Calculated properties

crystal	symmetry	method	result
ordered Cs$_{0.5}$Rb$_{0.5}$CoCl$_{3}$	C2/c, monoclinic	r2SCAN+U+rVV10	5p-projected electron count per Cs site in the occupied bands 6.0; occupied Cs 5p band center relative to the valence band maximum -6.31 eV; 4p-projected electron count per Rb site in the occupied bands 6.0; occupied Rb 4p band center relative to the valence band maximum -8.67 eV; 3d-projected electron count per Co site in the occupied bands 7.2; occupied Co 3d band center relative to the valence band maximum -2.81 eV
SnAuLaSr	F-43m, cubic	DFT-r2SCAN	density of electronic states at ε$_{F}$ 0.042 per eV per atom
AgRb$_{3}$I$_{2}$	I4/mmm, tetragonal	r2SCAN+rVV10	shortest Rb–Ag bond length 3.59 angstrom; shortest Rb–I bond length 3.63 angstrom
AgSr$_{3}$Ba	Cm, monoclinic	DFT-r2SCAN	5p-projected electron count per Ba site in the occupied bands 6.0; occupied Ba 5p band center relative to the valence band maximum -14.56 eV; 4d-projected electron count per Ag site in the occupied bands 9.9; occupied Ag 4d band center relative to the valence band maximum -4.95 eV